Calculated properties

At the r²SCAN+rVV10 level, C<sub>10</sub>H<sub>14</sub>Cl<sub>2</sub>MnN<sub>2</sub>O<sub>2</sub> (P-1) shows a ∂E<sub>g</sub>/∂p of -135 meV/GPa, a calculated dE_g/d ln V of 2.51 eV, a calculated a<sub>V</sub> (lowest direct gap) of 2.51 eV, a volume dependence of the magnetic moment, ∂ln m/∂ln V of 0.00 and a bulk modulus B of 18.6 GPa. According to DFT (r2SCAN), LiInSe2 (R-3m) has a ∂E<sub>g</sub>/∂p of -7.6 meV/GPa, a calculated dE_g/d ln V of 0.33 eV, a calculated a<sub>V</sub> (lowest direct gap) of 0.12 eV and a bulk modulus B of 43.8 GPa. At the DFT (r2SCAN) level, CdMg<sub>2</sub>O<sub>3</sub> (P-3m1) shows a ∂E<sub>g</sub>/∂p of 31.9 meV/GPa, a calculated dE_g/d ln V of -5.02 eV, a calculated a<sub>V</sub> (lowest direct gap) of -5.23 eV and a bulk modulus B of 157 GPa. At the DFT (r2SCAN) level, Sr2Zn2O2TeSe (P3m1) shows a ∂E<sub>g</sub>/∂p of 47.4 meV/GPa, a calculated dE_g/d ln V of -2.63 eV, a calculated a<sub>V</sub> (lowest direct gap) of -2.63 eV and a bulk modulus B of 55.5 GPa. According to DFT (r2SCAN), AgScZrS4 (Imma) has a ∂E<sub>g</sub>/∂p of -32.1 meV/GPa, a calculated dE_g/d ln V of 2.41 eV, a calculated a<sub>V</sub> (lowest direct gap) of 2.41 eV and a bulk modulus B of 75.1 GPa. According to DFT (r2SCAN), silver niobate (Cmcm) has a ∂E<sub>g</sub>/∂p of -21.7 meV/GPa, a calculated dE_g/d ln V of 3.85 eV, a calculated a<sub>V</sub> (lowest direct gap) of 3.85 eV and a bulk modulus B of 178 GPa. According to r²SCAN+U+rVV10, HfVI6 (P-31m) has a ∂E<sub>g</sub>/∂p of -75.3 meV/GPa, a calculated dE_g/d ln V of 0.92 eV, a calculated a<sub>V</sub> (lowest direct gap) of 0.88 eV, a volume dependence of the magnetic moment, ∂ln m/∂ln V of 0.02 and a bulk modulus B of 12.3 GPa. According to DFT (r2SCAN), Ta<sub>3</sub>NdO<sub>9</sub> (P2<sub>1</sub>/m) (remark: 4f levels left out) has a ∂E<sub>g</sub>/∂p of 33.8 meV/GPa, a calculated dE_g/d ln V of -4.93 eV and a bulk modulus B of 146 GPa. According to r²SCAN+rVV10, C<sub>14</sub>H<sub>28</sub>Eu<sub>2</sub>N<sub>4</sub>O<sub>24</sub> (P-1) has a ∂E<sub>g</sub>/∂p of 92.6 meV/GPa, a calculated dE_g/d ln V of -2.17 eV, a calculated a<sub>V</sub> (lowest direct gap) of -2.18 eV, a volume dependence of the magnetic moment, ∂ln m/∂ln V of 0.05 and a bulk modulus B of 23.5 GPa. At the r²SCAN+rVV10 level, Mo2SeS3 (P-6m2) shows a ∂E<sub>g</sub>/∂p of -31.2 meV/GPa, a calculated dE_g/d ln V of 1.26 eV, a calculated a<sub>V</sub> (lowest direct gap) of -1.78 eV and a bulk modulus B of 40.2 GPa. According to r²SCAN+rVV10, NiAs-type MgTe (P63/mmc) has a ∂E<sub>g</sub>/∂p of 2.5 meV/GPa, a calculated dE_g/d ln V of -0.13 eV, a calculated a<sub>V</sub> (lowest direct gap) of -6.80 eV and a bulk modulus B of 51.8 GPa. At the r²SCAN+U level, WTiO<sub>4</sub> (Cmmm) shows a ∂E<sub>g</sub>/∂p of -5.2 meV/GPa, a calculated dE_g/d ln V of 1.33 eV, a calculated a<sub>V</sub> (lowest direct gap) of 1.00 eV, a volume dependence of the magnetic moment, ∂ln m/∂ln V of 0.51 and a bulk modulus B of 254 GPa.